DFT results

## NiAl4Pb (P4/mmm, tetragonal)
PET-OMat-S (machine-learned potential) results
elastic stiffness constant C44: 2.13 GPa
ν_VRH: 0.403
isotropic aggregate VP: 3.881 km/s
polycrystalline transverse sound velocity: 1.566 km/s
Debye temperature from elastic constants: 195.3 K

## NbCoGa2 (P4/mmm, tetragonal)
HSE results
min. optical phonon freq. at Γ (imag. as negative): 113.9 cm⁻¹

## BaPb2O3 (Imma, orthorhombic)
HSE results
calculated band-gap energy: 2.2 eV

## MgTi5 (P-6m2, hexagonal), under 5 GPa pressure
GGA-PBEsol results
min. optical phonon freq. at Γ (imag. as negative): 40.23 cm⁻¹

## CsLiMnTe2 (I-4m2), -0.8% biaxial strain in the (001) plane
MS-B86bl results
remark: not the ground state
magnetic moment per atom: 1.0 μ_B/atom

## ZrTiAg (I4mm, tetragonal), +2% uniaxial strain parallel to [100]
EAM (force field) results
strain energy Es: 1.096 meV/atom
uniaxial tensile stress (negative in compression): 0.802 GPa

## ZrTiCo2Cu2In2 (P-4m2, tetragonal)
HSE results
V/N: 15 Å³ per atom

## ZrRhPdAu (Pmmm, orthorhombic), +0.8% uniaxial strain parallel to [010]
LDA results
average DOS within approximately ±0.2 eV of the Fermi level: 0.209 states/eV per atom
average vF: 3.492 10⁵ m/s